Compound & Space group & Case & Functional & Remark & Resistivity ρ at 300 K [μΩ-cm] \\
\hline
tetragonal MgRhZn & I4mm & - & DFT-PBEsol & - & 10.2 \\
hexagonal V4ZnC2Sb & P-6m2 & - & DFT-r2SCAN & doubtful & 119.0 \\
tetragonal LaGa6Al & P4/mmm & - & DFT-PBEsol & - & 20.0 \\
monoclinic VTi3Si2Ge2 & Pm & using the ZrTi3Si2Ge2 cell parameters & DFT-r2SCAN & - & 59.1 \\
rhombohedral Ta2W4Ru & R-3m & - & DFT-PBEsol & - & 17.6 \\
orthorhombic Ta3Ge4Si2 & C222 & - & DFT-PBEsol & - & 45.9 \\
orthorhombic TiMo2 & Cmmm & - & DFT-PBEsol & - & 14.8 \\
rhombohedral Zr2NbMoC3 & R3m & - & DFT-PBEsol & - & 53.2 \\